First-principles data

1. ordered Cd₀.₅Zn₀.₅Se₀.₅S₀.₅ (space group Pna2₁): the study of doping limits (r²SCAN+rVV10, against HSE06's band edges) p-type doping limit above the valence-band top -0.29 eV, n-type doping limit below the conduction-band bottom -0.37 eV, higher doping limit -0.29 eV
2. Be4Se3S (space group I-42m): the study of doping limits (r²SCAN, against HSE06's band edges) p-type doping limit above the valence-band top -0.56 eV, n-type doping limit below the conduction-band bottom 0.20 eV
3. Ag1 Cs1 Te1 (space group Pmma): the study of doping limits (r²SCAN+rVV10, against HSE06's band edges) p-type doping limit above the valence-band top 0.27 eV, n-type doping limit below the conduction-band bottom 0.64 eV, lower doping limit 0.27 eV
4. CuAl3TeS4 (space group C2): the study of doping limits (r²SCAN, against HSE06's band edges) p-type doping limit above the valence-band top 0.65 eV, n-type doping limit below the conduction-band bottom 1.05 eV, lower doping limit 0.65 eV
5. Ge1 Li1 Ni1 Sc1 (space group F-43m): the study of doping limits (r²SCAN+rVV10, against HSE06's band edges) p-type doping limit above the valence-band top -0.65 eV, n-type doping limit below the conduction-band bottom 0.72 eV
6. SrB2Se4 (space group P21/c): the study of doping limits (r²SCAN, against HSE06's band edges) p-type doping limit above the valence-band top -0.20 eV, n-type doping limit below the conduction-band bottom 1.77 eV, higher doping limit 1.77 eV
7. CaMgTe2 (space group R-3m): the study of doping limits (r²SCAN, against HSE06's band edges) p-type doping limit above the valence-band top -0.23 eV, n-type doping limit below the conduction-band bottom 0.24 eV
8. Ag2 Cu1 S4 Ta1 (space group P-42m): the study of doping limits (r²SCAN, against HSE06's band edges) p-type doping limit above the valence-band top -0.08 eV, n-type doping limit below the conduction-band bottom 1.13 eV